r2SCAN-D4//ωB97X-D3(BJ) predicts that the gas-phase dissociative ionization e⁻ + GeMe3(SiH3) → GeMe3⁺ + SiH3 + 2 e⁻ (remark: not checked against measurements) has a thermochemical threshold E_th(0 K) of 9.32 eV.

LDA gives Ge-doped monoclinic ZrO2 (P21/c) with 6.25% of cation sites substituted (clamped to the polar phase's (111) plane at -1% biaxial strain, in its own lowest orientation, one quasi-random Zr30Ge2O64 cell) (remark: not checked against measurements; the monoclinic phase is strongly distorted) an average clamped static dielectric constant of 23.9, a clamped out-of-plane static permittivity, long axis ≈55° and twofold axis ≈55° from the film normal, normal within its acute angle of 23.0, a mean optical dielectric constant of 5.27, a smallest principal value of ε_r^S (static) of 17.4, an intermediate principal low-frequency dielectric constant at constant strain, ionic plus electronic of 23.6 and a maximum principal value of the clamped static dielectric tensor (constant strain) of 30.7.

harmonic transition-state theory on r2SCAN+rVV10//rev-vdW-DF2 gives the decomposition of surface-bound SiH(CH3)3 to surface-bound Si(CH3)3 and hydrogen adatom on Ru(0001) (remark: the same calculation in rev-vdW-DF2 missed its lab check on barriers; it probably has a faster way to split; the saddle is mainly another motion than the bond's breaking) a base-10 logarithm of the forward reaction rate constant in s⁻¹ at 200 °C of 11.1, a base-10 logarithm of the forward reaction rate constant in s⁻¹ at 300 °C of 11.4, a base-10 logarithm of the forward reaction rate constant in s⁻¹ at 400 °C of 11.7, a log10 k_b (s⁻¹ per site, unit coverages) at 300 °C of -1.6 and a log10 of the probability of reaction per surface impingement from the gas at 300 °C of 0.0.

PBEsol gives diffusion of interstitial chlorine in argutite (germania) (path: the lowest for long-range travel along one line, charge +1) (remark: a rival form or path lies close; not checked against measurements) a volume of migration, defined as +∂E_m/∂p of -2.9 Å^3, a rate of change of the diffusion barrier with equibiaxial tensile strain in the (001) plane of 120 meV/%, a lower limit over orientations of the slope of hopping barrier versus tensile strain, uniaxial loading along [100] of -9 meV/% and a maximum strain derivative of the migration barrier over orientations, uniaxial stress along [100] (tensile strain positive) of 68 meV/%.

r²SCAN gives F on an interstitial site at the (113) twin boundary in C54-structured TiSi2 (one solute atom per 0.72 nm², with a the shortest axis and c the longest) (remark: not checked against measurements; the fracture surfaces are metastable) a ΔW_sep per solute atom (Rice-Wang), solute at the most stable site of either fracture surface, negative for embrittlement of -2.81 eV, a segregation-induced change in ideal work of fracture per unit area, solute at its most stable site on either fracture surface of -0.63 J/m² and a surface segregation energy from an interstitial site in bulk TiSi2, solute at its most stable site on either fracture surface (negative if bound) of -5.39 eV.

DD-RSH-CAM gives Co(i) in w-aluminum nitride (remark: a lower state may be missing; less sure for a partly filled d or f shell; a charge may not be stable; this method missed its lab check) a (+/2-) CTL above the VBM of 6.25 eV and a (+/2-) CTL below the CBM of 0.15 eV.

r²SCAN predicts that a Ga dangling bond (backed by three N) near the interface of Al2O3 on Al0.25Ga0.75N(0001) (0.8 Å into the Al0.25Ga0.75N from interface 1, the Ga face, (0001), of Al0.25Ga0.75N against Al2O3) (remark: one site in one model; the same calculation in HSE06 failed its lab check on Si and SiC) has a (+1/0) charge transition level above the VBM of Al0.25Ga0.75N of 2.31 eV and a (0/-1) charge transition level above the VBM of Al0.25Ga0.75N of 2.82 eV.

r²SCAN gives a substrate-free layer, 0.22 nm thick, parallel to the (110) plane of cubic tungsten (space group Im-3m) (1 atomic layer) (remark: this method missed its lab check on elements' work functions) a work function of 5.37 eV.

HISS gives interstitial H in a non-crystalline In-Ga-Zn mixed oxide (In:Ga:Zn = 1:2:1 by moles of metal) (171-atom sample no. 3, Fermi level at the conduction band minimum, against ½H2) (remark: a learned potential made the glass; the activation energy is too high, to judge by measurements) a formation energy of the most stable site plus percolation barrier for migration, charge +1 of 1.07 eV.

ωB97M-V//ωB97X-D3(BJ) predicts that the gas-phase ion-pair formation e⁻ + ZnCl2(SMe2) → ZnCl(SMe2)⁺ + Cl⁻ + e⁻ (remark: not checked against measurements) has a thermochemical threshold E_th(0 K) of 6.97 eV.

r²SCAN predicts that a Zn atom (bonded to 5 O; 3.71 Å from the defect) at an O vacancy holding one H (charge -1; as H on metal; the missing O was bonded to 1 Ga and 2 Zn; nearest metals Ga at 1.5 Å, Zn at 1.7 Å, Zn at 1.8 Å, Zn at 2.7 Å and Ga at 3.3 Å) in a-InGaZnO (In:Ga:Zn = 1:3:6) (remark: such values missed their lab check; a learned potential made the glass; metals trap two of the electrons, and in HSE06 such forms are almost never as stable as charge +1) has a ⁶⁷Zn NQCC (C_Q) of -6.0 MHz and an EFG asymmetry parameter η of 0.70.

r²SCAN gives the 12 O atoms (those within 4 Å of the defect) at interstitial H (charge -1; as H on metal; nearest metals In at 1.7 Å, Zn at 2.5 Å, Ga at 2.7 Å, Ga at 2.7 Å and Ga at 3.6 Å) in amorphous InGaZnO4 generated with a cooling rate of 3 K/ps (remark: not checked against measurements; a learned potential made the glass; usually not the lowest form at this charge; includes a lasting rearrangement of the glass; without the cell's charged background, about 0.2 eV higher per unit of positive charge) an average initial-state O 1s BE shift vs. the same atoms in the defect-free cell of -0.14 eV.

r2SCAN+rVV10 gives the etch reaction SrF2(s) + 2 H(Me2amd)(g) → Sr(Me2amd)2(g) + 2 HF(g) (Me2amd = N,N'-dimethylacetamidinate) of SrF2 bulk phase (space group Fm-3m) a total reaction energy per atom removed of 5.48 eV.

ωB97M-V/SMD//B3LYP-D4 gives the second transition state in the aqueous cleavage of the Si-O bond of C8H24O4Si4 (SMILES C[Si]1(C)O[Si](C)(C)O[Si:1](C)(C)[O:2][Si](C)(C)O1, between its mapped atoms) by acid hydrolysis with H3O⁺ (3 further explicit waters, etchant at 1 mol/L, associative path; at this point: Si-O breaks and H transfer) a Wiberg bond order between the central Si and the leaving O of 0.24, a net atomic charge of the silicon centre from intrinsic atomic orbitals of 1.66 e and a leaving-oxygen IAO charge of -0.84 e.

CCSD(T) with measured sublimation enthalpies gives the reaction Rh(hfac)(CO)2(g) + 1/2 SiH4(g) → Rh(s) + 1/2 SiH3OC(CF3)(CHC(CF3)(O))(g) + 1/2 Hhfac(g) + 2 CO(g) (Hhfac: hexafluoroacetylacetone (enol), hfac: hexafluoroacetylacetonate) a 298 K reaction enthalpy of 0.31 eV.

ωB97X-D3(BJ) gives gaseous MoF5⁻ (triplet, anion of: molybdenum pentafluoride) a q_Hirshfeld(Mo) of 0.75 e, a least positive Hirshfeld partial charge among the fluorine atoms of -0.42 e, a highest Hirshfeld charge on any F atom of -0.30 e, a Mo Hirshfeld spin population of 1.66, a lowest Hirshfeld spin population among the fluorine atoms of 0.05 and a highest F Hirshfeld spin population of 0.10.

RPBE predicts that the zirconium–vacancy pair moving on the titanium sublattice in alpha-titanium (space group P63/mmc) (path: the lowest for long-range travel) (remark: a rival form or path lies close; the same calculation in PBEsol missed its lab check) has a lowest principal value of the migration dipole tensor, P_saddle − ⟨P_ground⟩ with the ground state averaged over its orientations (positive when it dilates the lattice) of -3.2 eV, an intermediate principal value of the saddle-point elastic dipole tensor relative to the orientation-averaged ground state (positive = expansive) of -2.4 eV and a max. principal value of the migration dipole tensor, transition state minus orientational average of the ground state (> 0 for expansion) of 5.2 eV.

ωB97M-V//ωB97X-D3(BJ) gives gaseous La(iPrCp)2 (name: bis(isopropylcyclopentadienyl)lanthanum) (remark: not checked against measurements; a ground state's spin is unsure; spin-contaminated) an adiabatic electron affinity of 0.38 eV and an anion vertical detachment energy of 0.35 eV.

r2SCAN+rVV10 predicts that polar o-HfO2 co-doped on the cation sublattice with In (12.5%) and Ta (12.5%) (stress-free, one quasi-random Hf24In4Ta4O64 cell) has a mean q_B(In) of 2.03 e, a mean q_B(Hf) of 2.73 e, a mean q_B(Ta) of 3.04 e and a mean q_B(O) of -1.34 e.

r²SCAN gives a Zn atom (bonded to 4 O; 3.22 Å from the defect) at an O vacancy (charge 0; the missing O was bonded to 3 In; nearest metals In at 2.0 Å, In at 2.1 Å, In at 2.3 Å, In at 2.9 Å and Zn at 3.2 Å) in a-InGaZnO (In:Ga:Zn = 10:1:1) (remark: such values missed their lab check; a learned potential made the glass; it may ionize in a larger cell; the sign means little, as η is near 1) a ⁶⁷Zn NQCC (C_Q) of 16.3 MHz and an EFG asymmetry parameter η of 0.97.

r2SCAN+rVV10 gives Co3/Co(0001) (lowest form found, unreacted with the surface) (remark: this method missed its lab check; the reference is hcp Co, though this method puts fcc lower) an energy per atom above the bulk-metal reference of 0.73 eV.

PBEsol gives oxygen atoms inserted at random interstitial positions in cubic nickel monoaluminide (space group Pm-3m) (6.1 per 100 lattice sites) (remark: not fully relaxed) a shortest O–O distance of 2.50 Å, a d_min(O–Al) of 1.76 Å, a d_min(O–Ni) of 1.86 Å, a shortest Al–Al distance of 2.65 Å, a d_min(Al–Ni) of 2.24 Å and a shortest Ni–Ni distance of 2.37 Å.

r2SCAN+rVV10 predicts that N2H4 over fluorinated m-HfO2(001) (7.6 F_br per nm²) (coverage 0.95 per nm², intact) (remark: one of several forms of this termination; the surface is metastable, as it has a lower form) has a sum of the net atomic Bader charges over the adsorbate of 0.16 e and an adsorbate-induced shift of the vacuum level of -1.21 eV.

HSE06 predicts that oxygen vacancy near the interface of (1-100)-oriented GaN with SiO2 (3.5 Å into the amorphous SiO2 from interface 2, at a site bonded to 2 Si, Fermi level at the VBM of GaN, against O2 molecules) (remark: one site in one model; not checked against measurements) has an E^f (q = +2) of 1.84 eV, an E^f (q = +1) of 4.48 eV and an E^f (q = 0) of 6.02 eV.